Computed values

With r²SCAN+U+rVV10 and HSE06, we obtain for arupite (Ni3(PO4)2·8H2O) a strongest infrared line of 3189 cm-1, a strongest infrared line's intensity of 6970 km/mol, a total infrared intensity of 37506 km/mol and a highest polar longitudinal frequency of 3528 cm-1.